- gaseous FeMe, name: methyliron: ωB97M-V//ωB97X-D3(BJ) Fe 4s character of the orbital vacated on vertical ionization 60 %, Fe 3d character of the orbital vacated on vertical ionization 38 %, RMS radius of the vertically ionized orbital 1.5 Å